First-principles data

GGA-PBEsol predicts that PdIrCa6Sr2 (No. 225) has a N(E) within ~0.4 eV of EF of 0.724 states/eV per atom.
N12-SX gives Ti2NiFeO6 (No. 146) a largest atomic spin magnetic moment of 3.585 μB.
r2SCAN+rVV10 gives Te-site B (BTe) (site 3 of 3) in α-arsenic telluride (1 in 18) (remark: doubtful: it includes the strain energy of another functional's geometry) a substitution energy E_sub of 2.76 eV.
r²SCAN predicts that Sc5SiSe2S2 (No. 12) has a cell volume per atom of 19.4 Å3/atom.
r²SCAN predicts that Pt2V3Nb3 (No. 155) has a N(E) within ~0.2 eV of EF of 1.402 states/eV per atom.
HSE06 gives a Cu2AgAu3(101) slab (No. 123) (10.9 Å film) a calculated VBM–CBM gap of 0.00 eV.
SevenNet-l3i5 (machine-learned potential) predicts that AgAuO3 (Cc) has an E_form of 0.00 eV per atom.
r2SCAN+D3(BJ) predicts that a ScLiSi2O6 clinopyroxene(001) slab (No. 15) (7.5 Å film) has a conduction band minimum below the vacuum level of 3.38 eV.